According to PBE+D3(BJ), a 2D sheet of Bi₂Sb₂SeTe₅ in #12 (1 layer) has a mean nearest-neighbor separation of 3.013 Å, a thickness excluding van der Waals radii of 7.444 Å, a lattice parameter along the a axis of 4.251 Å and a b-axis length of 7.376 Å. At the PW91 level, a S substitutional on N (S(N)) in MoN in #194 (1 in 16) (remark: doubtful: it includes the strain energy of another functional's geometry) shows a substitutional energy of 1.93 eV. According to PET-OMAD-S (machine-learned potential), WGeSi in #12 (remark: without LO-TO splitting) has a top zone-centre optical mode of 391 1/cm. At the PET-OMat-S (machine-learned potential) level, WZrN₂ in #174 shows a bulk modulus B of 273 GPa. At the DFT (r2SCAN) level, a 2D sheet of BiSb₃Te₆ shows an ionization potential (IP) of 5.28 eV. According to LDA (VWN), Cu substituting for Ag (site 4 of 4) in Ag9In2Sn in P2/m (1 in 18) has a DOS within ~0.4 eV of E_F of 0.297 states/eV per atom. At the PBE+D3(BJ) level, a neutral missing vanadium atom (Va(V)) in MoVS₂Se₂ in #156 (24-atom cell) shows an average outward relaxation of the first-neighbor shell around the defect of 0.053 Å and a displacement d_max of the most displaced host atom of 0.402 Å. At the DFT (LDA) level, neutral antisite W on the Te sublattice (W(Te)) (next to 3 Nb) in WNbTe₄ in #187 (24-atom cell) shows a DOS within ~0.4 eV of E_F of 0.277 states/eV per atom. According to PW91, a (1 1 0)-oriented NiPt₂Co surface in #47 (6.4 Å film) has a DOS within ~0.2 eV of E_F of 1.280 states/eV per atom, a DOS spin polarization near E_F of -68.35 % and a largest local magnetic moment (spin contribution) of 2.031 Bohr magnetons. At the DFT (r2SCAN) level, the (11-20) surface of Rb2PdC2 in P-3m1 (8.0 Å film) shows an ionization potential (IP) of 2.63 eV. According to PET-MAD-S 1.6 (machine-learned potential), a neutral missing Ge atom (V(Ge)) (site 3 of 3) in a sheet of GeP (36-atom cell, Ge-rich) has an E_form of 1.66 eV. At the DFT (PBEsol) level, ScBaO₂F in #123 shows a volume of 14.4 Å³ per atom.